methylated a-SiO$_{2}$ (SiOCH model) with 2.8 Si-CH$_{3}$ and 1.4 OH per nm², tricarbonyl(1,3-cyclohexadiene)ruthenium adsorbed on a full inhibitor layer of (dimethylamino)trimethylsilane (bound by SiMe3(NMe2) + H* → SiC3H9* + C2H7N; 0.7 per nm²), 1.45 nm² cell by transition-state theory on r²SCAN+rVV10 (remark: not checked against measurements; one patch of a glass that a learned potential made; the slab may have a lower form; with estimated vibrations) => Arrhenius activation energy of molecular desorption (250 °C) 0.53 eV, log10 of the prefactor of molecular desorption in s⁻¹ (250 °C) 18.1, log10 of the rate constant of molecular desorption in s⁻¹ (150 °C) 11.7, log10 of the rate constant of molecular desorption in s⁻¹ (250 °C) 12.9